{"formula": "rhombohedral LAO", "sg": "R3̄c, No. 167", "case": "germanium dopant on an aluminum site", "xc": "DFT-r2SCAN", "remark": "this charge state isn't settled", "r_min(Ge–O), charge state q = 0 [Å]": 2.00, "Ge displacement from the ideal lattice site, charge state 0 [Å]": 0.01}